* Si7B (space group I-42m): GGA-PBE density ρ 2.36 g/cc, energy above the convex hull of competing phases 100 meV/atom, crystal binding energy relative to isolated atoms 4.68 eV/atom, N(EF) 0.28 per eV per atom
* K2TlBiCl6 (space group Pc): r2SCAN+rVV10 energy above the convex hull of competing phases 29 meV/atom